Computed values

Crystal	Symmetry	Case	Theory	Remark	Surface formation energy [J/m2]	observed
gallium antimonide	-	(110)-oriented surface, 10.8 Å film	PBEsol	-	0.57	-
ScInO3	C2/m	(001)-oriented surface, 19.7 Å film	optB88-vdW	doubtful: it includes the strain energy of another functional's geometry	0.99	-
rock-salt TiN	Fm-3m	(110) surface, 10.5 Å film	MEAM (force field)	-	2.62	-
SnGe3Se2Te2	Cm	(010)-oriented surface, 4.1 Å film	LDA	doubtful: it includes the strain energy of another functional's geometry	0.33	-
InGaAl2P4	Cm	(010) surface, 3.9 Å film	PET-OMat-S (machine-learned potential)	-	0.60	-
dhcp Co	P63/mmc	(0001) surface, 13.9 Å film	PET-OMat-S (machine-learned potential)	-	2.07	Co (phase not stated): mean surface energy = 2.282 J/m² (high temperature, printed temperature unit doubtful)
Al2PSb	R3m	(11-20)-oriented surface, 6.2 Å film	WC	doubtful: it includes the strain energy of another functional's geometry	0.74	-
CaF2-type nickel disilicide	-	(111)-oriented surface, 9.3 Å film	PET-OMat-S (machine-learned potential)	-	1.12	-
CuAl	R-3m	(10-11)-oriented surface, 4.8 Å film	rev-vdW-DF2	doubtful: it includes the strain energy of another functional's geometry	1.15	-
SnSiO4	Cmmm	(010)-oriented surface, 13.0 Å film	LDA	doubtful: it includes the strain energy of another functional's geometry	1.48	-
Si5CGe4	Imm2	(100)-oriented surface, 7.5 Å film	MACE-MPA-0 (machine-learned potential)	-	0.81	-
orthorhombic PtSi	Pnma	(001) surface, 12.0 Å film	WC	doubtful: it includes the strain energy of another functional's geometry	1.82	-